PdPt6 intermetallic (space group C2/m) was studied in SOGGA (remark: doubtful: it includes the strain energy of another functional's geometry), where its E_form equals 0.00 eV/atom.